First-principles data

1. *SiBrCl2 → *SiBrCl + *Cl on Mo5Si3(110) (Si-terminated): harmonic transition-state theory on r2SCAN+rVV10//rev-vdW-DF2 (remark: the same calculation in rev-vdW-DF2 missed its lab check on barriers) log10 of the rate constant of the forward reaction in s⁻¹ at 200 °C 9.4, log10 of the rate constant of the forward reaction in s⁻¹ at 300 °C 10.0, log10 of the rate constant of the forward reaction in s⁻¹ at 400 °C 10.5, log10 of the reverse rate coefficient in s⁻¹ per surface site at 300 °C, for unit coverages of the reacting species 2.0
2. Langmuir–Hinshelwood step Ir(CH2CHCH2)3* + O* → Ir(CH2CHCH2)2(CH2CHCH)* + OH* on the (111) surface of Ir precovered with 5.0 O per nm², periodic surface cell of 1.61 square nanometres: harmonic transition-state theory on optB88-vdW//rev-vdW-DF2 (remark: the same calculation in rev-vdW-DF2 missed its lab check on clean surfaces' barriers; the barrier may be too high, as the path starts above the reactants' lowest state; may be too fast, as any rise to the separated fragments isn't counted) log₁₀(k1/s⁻¹), forward step, per site with θ = 1 for each adsorbed reactant, T = 200 °C 1.1, log₁₀(k1/s⁻¹), forward step, per site with θ = 1 for each adsorbed reactant, T = 300 °C 3.2, log₁₀(k1/s⁻¹), forward step, per site with θ = 1 for each adsorbed reactant, T = 400 °C 4.7
3. reaction NH3* + Cl* → NH2* + HCl* on Al/Cu-terminated η2-CuAl(001) (axes b < c < a): harmonic transition-state theory on r2SCAN+rVV10//rev-vdW-DF2 (remark: the same calculation in rev-vdW-DF2 missed its lab check on barriers; a lower minimum lies just before the saddle) log₁₀(k1/s⁻¹), forward step, per site with θ = 1 for each adsorbed reactant, T = 200 °C -7.1, log₁₀(k1/s⁻¹), forward step, per site with θ = 1 for each adsorbed reactant, T = 300 °C -3.7, log₁₀(k1/s⁻¹), forward step, per site with θ = 1 for each adsorbed reactant, T = 400 °C -1.3
4. HCO* → CO* + H* on Al/Cu-terminated θ-CuAl2(101): harmonic transition-state theory on rev-vdW-DF2 (remark: this method missed its lab check on barriers; the surface itself rearranges) log10 of the rate constant of the forward reaction in s⁻¹ at 200 °C 4.6, log10 of the rate constant of the forward reaction in s⁻¹ at 300 °C 6.4, log10 of the rate constant of the forward reaction in s⁻¹ at 400 °C 7.7
5. surface reaction Ni(cyclo[CCHCHCHCH])(NO)(ads) → Ni(NO)(ads) + cyclo[CCHCHCHCH](ads) on Ni2Al3(10-11) (Al termination): harmonic transition-state theory on rev-vdW-DF2 (remark: this method missed its lab check on barriers; the surface itself rearranges; a lower path, on which other bonds change too, may exist; DFT didn't follow the whole path) log10 of the rate constant of the forward reaction in s⁻¹ at 200 °C -2.1, log10 of the rate constant of the forward reaction in s⁻¹ at 300 °C 0.6, log10 of the rate constant of the forward reaction in s⁻¹ at 400 °C 2.5
6. the reaction MoCl5* → MoCl4* + Cl* on Mo(321) precovered with 7.2 CO per nm², 1.11 nm² cell: harmonic transition-state theory on r2SCAN+rVV10//rev-vdW-DF2 (remark: the same calculation in rev-vdW-DF2 missed its lab check on clean surfaces' barriers; the layer rearranges into a higher form than its reference, and a lower one may exist; it may split as it lands; may be too fast, as any rise to the separated fragments isn't counted) log10 of the rate constant of the forward reaction in s⁻¹ at 200 °C 12.1, log10 of the rate constant of the forward reaction in s⁻¹ at 300 °C 12.2, log10 of the rate constant of the forward reaction in s⁻¹ at 400 °C 12.3
7. the reaction SiBr2CH3* → SiBrCH3* + Br* on Si/Ti-terminated C54-TiSi2(131) (axes a < b < c): harmonic transition-state theory on rev-vdW-DF2 (remark: this method missed its lab check on barriers) log10 of the rate constant of the forward reaction in s⁻¹ at 200 °C 12.4, log10 of the rate constant of the forward reaction in s⁻¹ at 300 °C 12.4, log10 of the rate constant of the forward reaction in s⁻¹ at 400 °C 12.5, log10 of the reverse rate coefficient in s⁻¹ per surface site at 300 °C, for unit coverages of the reacting species 9.2
8. reaction Ru(CH2CHCHCH2)(PhEt)* → Ru(CH2CHCHCH)(PhEt)* + H* on Ru(10-15) precovered with 5.9 O per nm², 1.69 nm² cell, PhEt: ethylbenzene: harmonic transition-state theory on rev-vdW-DF2 (remark: this method missed its lab check on clean surfaces' barriers; the layer rearranges into a higher form than its reference, and a lower one may exist; the search may have missed a lower arrangement of the layer; may be too fast, as any rise to the separated fragments isn't counted) log10 of the rate constant of the forward reaction in s⁻¹ at 200 °C 8.5, log10 of the rate constant of the forward reaction in s⁻¹ at 300 °C 9.3, log10 of the rate constant of the forward reaction in s⁻¹ at 400 °C 9.8, log10 of the reactive sticking coefficient at 300 °C, neglecting site blocking by the layer 0.0
9. the reaction CH3NCH* → CH2NCH* + H* on Pt(111): harmonic transition-state theory on RPBE//rev-vdW-DF2 log10 of the rate constant of the forward reaction in s⁻¹ at 200 °C 2.1, log10 of the rate constant of the forward reaction in s⁻¹ at 300 °C 3.9, log10 of the rate constant of the forward reaction in s⁻¹ at 400 °C 5.1, log10 of the reverse rate coefficient in s⁻¹ per surface site at 300 °C, for unit coverages of the reacting species 6.8
10. dissociation of adsorbed H2 into 2 adsorbed H atoms on Rh(111) at a F precoverage of 11.9 nm⁻², periodic surface cell of 1.01 square nanometres: harmonic transition-state theory on RPBE//rev-vdW-DF2 (remark: the saddle has no imaginary mode on a rigid slab; the saddle is mainly another motion than the bond's breaking) log10 of the rate constant of the forward reaction in s⁻¹ at 200 °C 4.2, log10 of the rate constant of the forward reaction in s⁻¹ at 300 °C 5.6, log10 of the rate constant of the forward reaction in s⁻¹ at 400 °C 6.7, log10 of the reverse rate coefficient in s⁻¹ per surface site at 300 °C, for unit coverages of the reacting species 13.1, log10 of the reactive sticking coefficient at 300 °C, neglecting site blocking by the layer -10.1
11. the reaction RhCl(CO)* → RhCl* + CO* on Si-terminated MnP-type RhSi(011) (axes b < a < c) precovered with 15.2 Si per nm², 1.58 nm² cell: harmonic transition-state theory on optB88-vdW//rev-vdW-DF2 (remark: the same calculation in rev-vdW-DF2 missed its lab check on clean surfaces' barriers; an adsorbed state may be short-lived; the barrier may be too high, as the path starts above the reactants' lowest state) log10 of the rate constant of the forward reaction in s⁻¹ at 200 °C 1.1, log10 of the rate constant of the forward reaction in s⁻¹ at 300 °C 3.2, log10 of the rate constant of the forward reaction in s⁻¹ at 400 °C 4.7
12. reaction Hf(CH3O)(MeCp)2(CH3)* → Hf(CH3O)(MeCp)2* + CH3* on Si-terminated HfSi(210) (axes b < c < a): harmonic transition-state theory on r2SCAN+rVV10//rev-vdW-DF2 (remark: the same calculation in rev-vdW-DF2 missed its lab check on barriers) log10 of the rate constant of the forward reaction in s⁻¹ at 200 °C 6.3, log10 of the rate constant of the forward reaction in s⁻¹ at 300 °C 7.5, log10 of the rate constant of the forward reaction in s⁻¹ at 400 °C 8.3, log10 of the reverse rate coefficient in s⁻¹ per surface site at 300 °C, for unit coverages of the reacting species 4.2, log10 γ at 300 °C, γ = reaction probability per gas-surface collision 0.0
13. SiHCl3* scission to SiCl3* + H* on Si-terminated IrSi (011) (axis convention b < a < c) precovered by 7.6 Si nm⁻², periodic surface cell of 1.57 square nanometres: harmonic transition-state theory on rev-vdW-DF2 (remark: this method missed its lab check on clean surfaces' barriers; may be too fast, as any rise to the separated fragments isn't counted) log10 of the rate constant of the forward reaction in s⁻¹ at 200 °C 10.3, log10 of the rate constant of the forward reaction in s⁻¹ at 300 °C 10.6, log10 of the rate constant of the forward reaction in s⁻¹ at 400 °C 10.8, log10 γ at 300 °C, γ = reaction probability per gas-surface collision -1.7
14. reaction Hf(N(CH3)2)3(NH3)(Cp)* → Hf(N(CH3)2)2(NH3)(Cp)* + N(CH3)2* on Hf/N-terminated HfN(100): harmonic transition-state theory on rev-vdW-DF2 (remark: this method missed its lab check on barriers) log10 of the rate constant of the forward reaction in s⁻¹ at 200 °C 6.8, log10 of the rate constant of the forward reaction in s⁻¹ at 300 °C 7.9, log10 of the rate constant of the forward reaction in s⁻¹ at 400 °C 8.7, log10 of the reverse rate coefficient in s⁻¹ per surface site at 300 °C, for unit coverages of the reacting species 0.7
15. Si2Cl6* → SiCl2SiCl3* + Cl* on Ni/Si-terminated NiSi(111) with 5.2 Cl/nm² preadsorbed, periodic surface cell of 1.16 square nanometres: harmonic transition-state theory on r2SCAN+rVV10//rev-vdW-DF2 (remark: the same calculation in rev-vdW-DF2 missed its lab check on clean surfaces' barriers; the barrier may be too high, as the path starts above the reactants' lowest state; the layer rearranges into a higher form than its reference, and a lower one may exist; the search may have missed a lower arrangement of the layer; may be too fast, as any rise to the separated fragments isn't counted) log10 of the rate constant of the forward reaction in s⁻¹ at 200 °C -5.4, log10 of the rate constant of the forward reaction in s⁻¹ at 300 °C -2.3, log10 of the rate constant of the forward reaction in s⁻¹ at 400 °C -0.2, log10 of the reactive sticking coefficient at 300 °C, neglecting site blocking by the layer -15.2
16. reaction TiF4* + SiI3* → TiF3* + SiFI3* on the Si/Ti-terminated Ti5Si3(0001) surface: harmonic transition-state theory on RPBE//rev-vdW-DF2 (remark: the program warned about an electronic state) log₁₀(k1/s⁻¹), forward step, per site with θ = 1 for each adsorbed reactant, T = 200 °C -4.0, log₁₀(k1/s⁻¹), forward step, per site with θ = 1 for each adsorbed reactant, T = 300 °C -1.0, log₁₀(k1/s⁻¹), forward step, per site with θ = 1 for each adsorbed reactant, T = 400 °C 1.1, log10 of the reverse rate coefficient in s⁻¹ per surface site at 300 °C, for unit coverages of the reacting species 10.8